MoPt (space group Amm2) was studied in r2SCAN, where its formation energy from the elements equals -0.27 eV atom⁻¹.
orthorhombic FeNi6Sb (space group Cmmm) was studied in r2SCAN, where its formation energy from the elements equals -0.05 eV atom⁻¹.
rhombohedral NaRhSSe (space group R3m) was studied in PBEsol, where its formation energy from the elements equals -0.74 eV atom⁻¹.
Within HSE06, tetragonal Ir2NiPt (space group I-4m2) is found to have a volume of 13.4 Å³ per atom.
Within PBEsol, orthorhombic CdMnS2 (space group Pmm2) (remark: not the ground state) is found to have a modulus of rigidity (Hill average) of 16.22 GPa, a VRH Young's modulus of 44.87 GPa, a max. atomic spin moment m_s of 4.273 μ_B, an isotropic Poisson ratio (VRH) of 0.383, a polycrystalline longitudinal sound velocity of 4.513 km/s and an isotropic aggregate V_S of 1.964 km/s.
Within HSE06, arsenopyrite-type iridium dinitride (under uniaxial strain of -1.2% in the [010] direction) is found to have a computed bandgap energy of 1.14 eV.
Within optB88-vdW, tetragonal Ag2BaF8 (space group I422) (remark: doubtful) is found to have a hole eff. mass (directional harmonic avg.) of 3.689 mₑ.
cubic GeIrLiZr (space group F-43m) was studied in PBEsol, where its conduction-band effective mass equals 0.47 mₑ.
Within HSE06, Cr6Al2GaC3 (space group C2/m) is found to have a magnetic moment of 1.41 μ_B/atom.
Within rev-vdW-DF2, monoclinic SeSn3Te7Zr (space group Pm) (remark: doubtful: it includes the strain energy of another functional's geometry) is found to have an enthalpy of mixing ΔH_mix from the P2/m end members ZrSn3Se8 and ZrSn3Te8 of -5.911 meV per atom.
Within GW (G0W0 from PBE), antifluorite dilithium oxide (under uniaxial strain of +3% in the [111] direction) is found to have a computed direct band gap of 7.633 eV.
Within LDA, Cs3RbS2 (space group P-4m2) (at 0.5 GPa) is found to have a mean high-frequency relative permittivity of 3.612, a mean long-wavelength refractive index of 1.901 and a double refraction (n_e − n_o) of 0.000.